First-principles data

1. Al<sub>5</sub>P<sub>4</sub>As (I-4, tetragonal), Ge-on-As substitution (Ge<sub>As</sub>), 1/4 substitution: PBE calculated largest gap near E<sub>F</sub> 1.391 eV, calculated HOMO-LUMO gap 0.000 eV